Computed values

Q: What does DD-PBE0 on HSE06 geometries give for hafnium in an interstitial position in elemental silicon (charge +2, spin 1, about C3v symmetry, nucleus: Si with 4 Si at 2.33 to 2.44 Å and 1 Hf at 2.56 Å, 2.56 Å from the atom with the most spin) (remark: the ground state is unsure)?
A: The net spin on the atom (in its Voronoi cell) is 0.076 electrons.

Q: What does DD-PBE0 on HSE06 geometries give for a sulfur-for-oxygen substitution in monoclinic hafnium dioxide (No. 14) (charge +1, spin 1/2, on the O site with 3 Hf at a mean 2.08 Å, about C1 symmetry, nucleus: Hf with 6 O at 2.06 to 2.17 Å and 1 S at 2.44 Å, 2.44 Å from the atom with the most spin) (remark: this charge is never the stable one)?
A: The net spin on the atom (in its Voronoi cell) is -0.002 electrons.